First-principles data

## Rh(CH2CHCH2)2* → Rh(CH2CHCH2)* + CH2CHCH2* on Rh(211)
harmonic transition-state theory on r2SCAN+rVV10//rev-vdW-DF2 results
remark: the same calculation in rev-vdW-DF2 missed its lab check on barriers; the slab's lower magnetic state isn't used
log10 of the rate constant of the forward reaction in s⁻¹ at 200 °C: 12.6
log10 of the rate constant of the forward reaction in s⁻¹ at 300 °C: 12.7
log10 of the rate constant of the forward reaction in s⁻¹ at 400 °C: 12.8
log10 of the reverse rate constant in s⁻¹ at 300 °C, per site at unit coverages: 7.0

## reaction RuCp2* → Ru(Cp)* + (Cp)* on Ru(0001) precovered with 1.9 (Cp) per nm², in-plane cell area 1.59 nm²
harmonic transition-state theory on rev-vdW-DF2 results
remark: this method missed its lab check on clean surfaces' barriers; DFT didn't follow the whole path; may be too fast, as any rise to the separated fragments isn't counted
log10 of the rate constant of the forward reaction in s⁻¹ at 200 °C: -0.5
log10 of the rate constant of the forward reaction in s⁻¹ at 300 °C: 1.8
log10 of the rate constant of the forward reaction in s⁻¹ at 400 °C: 3.4
log10 γ (reaction probability per gas-phase collision with the surface, no blocking by the layer, 300 °C): -9.5

## the reaction Al(CH3)2* + MoF6* → Al(CH3)2F* + MoF5* on Mo(111)
harmonic transition-state theory on optB88-vdW//rev-vdW-DF2 results
remark: the same calculation in rev-vdW-DF2 missed its lab check on barriers; a lower minimum lies just before the saddle
lg(k_f/s⁻¹) at 200 °C, site-normalised, unit coverages: 13.0
lg(k_f/s⁻¹) at 300 °C, site-normalised, unit coverages: 13.1
lg(k_f/s⁻¹) at 400 °C, site-normalised, unit coverages: 13.1

## surface reaction AlClF_ads → AlF_ads + Cl_ads on RhAl(110), Al/Rh termination
harmonic transition-state theory on optB88-vdW//rev-vdW-DF2 results
remark: the same calculation in rev-vdW-DF2 missed its lab check on barriers
log10 of the rate constant of the forward reaction in s⁻¹ at 200 °C: 9.7
log10 of the rate constant of the forward reaction in s⁻¹ at 300 °C: 10.3
log10 of the rate constant of the forward reaction in s⁻¹ at 400 °C: 10.7
log10 of the reverse rate constant in s⁻¹ at 300 °C, per site at unit coverages: 11.1